Calculated properties

| Formula | Symmetry | Theory | Lowest zone-centre optic mode frequency (negative when imaginary) [cm⁻¹] |
|---|---|---|---|
| LaBiCu2O4 | P-3m1 | SevenNet-l3i5 (machine-learned potential) | 21.88 |